Simulation summary

When InGaAl2PAs3 (Amm2) is calculated with HSE06 (remark: doubtful: it includes the strain energy of another functional's geometry), the energy of mixing from Ga2Al2PAs3 and In2Al2PAs3 in the Amm2 structure is 23.08 meV/atom.